DFT results

compound; theory; remark; H(TS) − H(separated reactants) at 298 K on the singlet (S = 0) surface [kJ/mol]
bimolecular gas-phase exchange SiCl(CH2CH3)2(CH3) + Zn(C2H5)2 → SiCl(CH2CH3)3 + Zn(C2H5)(CH3); PBE0-D3(BJ)//ωB97X-D3(BJ); "not checked against measurements; a lower saddle may exist"; 166.2
reaction of MoO2Br2 with Si2Cl6 to form MoO2(SiCl3)Br and SiBrCl3 in the gas phase; r2SCAN-D4//ωB97X-D3(BJ); not checked against measurements; 228.6